Q: What does PBE+D3(BJ) give for a 2D sheet of Bi1 Cl4 Li1 (C2/m) (2 ML)?
A: The cleavage energy is 0.2 J/m².

Q: What does PBEsol give for a neutral cobalt-on-manganese antisite defect (Co<sub>Mn</sub>) in Co1 Mn1 Sb6 (C2/m) (supercell size: 32 atoms, reference: pure elements)?
A: The defect formation energy is -0.9 eV.

Q: What does PBE give for GeSn2SiO8 (Pmmm)?
A: The hole mass (harmonic mean over directions) is 1.540 m_e and the energy of mixing from GeSi3O8 and GeSn3O8 in the Pmmm structure is 61.76 meV/atom.

Task: estimate the PBE result for ordered Mg<sub>2</sub>Sn<sub>0.5</sub>Si<sub>0.5</sub>O<sub>4</sub> (P2/m).
Answer: lattice constant a 5.124 Å, lattice constant b 2.973 Å and lattice constant c 9.482 Å

Task: estimate the PBEsol result for ordered Cd<sub>0.3</sub>Hg<sub>0.5</sub>Zn<sub>0.2</sub>Te (P1).
Answer: mean distance from Hg to its 4 nearest neighbours 2.816 Å

Task: estimate the optB88-vdW result for C5 Hf8 (R-3m).
Answer: density of states within about 0.4 eV of the Fermi level 0.411 states/eV per atom

Task: estimate the SCAN result for a neutral Li-on-N antisite in β-Li3N (P63/mmc) (24-atom cell).
Answer: calculated gap between filled and empty levels 0.000 eV

Task: estimate the HSE03 result for Cu6BrF2I3 (P31m).
Answer: calculated band gap 0.9 eV